First-principles data

formula, symmetry, case, theory, calculated widest gap in the density of states around E_F [eV], calculated energy separation between the highest filled and lowest empty states [eV]
MoWS₄, -, "neutral sulfur vacancy (next to 1 Mo and 2 W) in a sheet, 36 atoms per supercell", GGA-PBEsol, 1.248, 1.248
Sb₂Se₂Te, "R3m, No. 160", "(0001) biaxial strain, ε_∥ = +2%", PBE0@PBE, 0.898, 0.898